Q: What does LDA give for ZnIr2Zr in P4/mmm?
A: The D(E) averaged from about 0.2 eV below to about 0.2 eV above EF is 0.226 states/eV per atom and the average vF is 5.707 10⁵ m/s.

Q: What does PET-OMAD-S (machine-learned potential) give for AlTiSi in Cmcm?
A: The E_f is -0.6 eV atom⁻¹.

Task: estimate the GW (G0W0@r2SCAN) result for SnCdAg2STe3 in Cm (-1% uniaxial strain along [010]).
Answer: calculated minimum vertical band gap 0.530 eV

Task: estimate the r2SCAN result for BiLi2Rb4Sb in Amm2 (+3% uniaxial strain along [001]).
Answer: lowest q = 0 optical phonon frequency ν_opt (minus sign if imaginary) 43.10 cm^-1

Task: estimate the r2SCAN result for RuCu2 in Immm.
Answer: ρ(300 K) 13 μΩ cm

Task: estimate the HISS result for HfZn in P4/nmm.
Answer: lowest q = 0 optical phonon frequency ν_opt (minus sign if imaginary) 109.8 cm^-1

Q: What does PBEsol give for FeSi2 in P4/mmm?
A: The D(E) averaged from about 0.2 eV below to about 0.2 eV above EF is 0.400 states/eV per atom and the average vF is 2.454 10⁵ m/s.

Q: What does r2SCAN+rVV10 give for tetradymite Bi2Te2S (+3.38% shear strain between [1-100] and [0001])?
A: The lowest q = 0 optical phonon frequency ν_opt (minus sign if imaginary) is 34.92 cm^-1.

Task: estimate the vdW-DF-C09 result for ZnMg6O7 in Immm (remark: doubtful: it includes the strain energy of another functional's geometry).
Answer: E_f -2.9 eV atom⁻¹

Task: estimate the r2SCAN result for CuTe2 (copper ditelluride) in Pnnm.
Answer: V/N 25 A^3/atom

Q: What does GW (G0W0@r2SCAN) give for IO2F (iodine dioxide fluoride) in Cc (+3% biaxial strain in the (010) plane, other dimensions held)?
A: The calculated minimum vertical band gap is 4.058 eV.

Q: What does BEEF-vdW give for Si2CGe in Pmn21?
A: The V/N is 15 A^3/atom.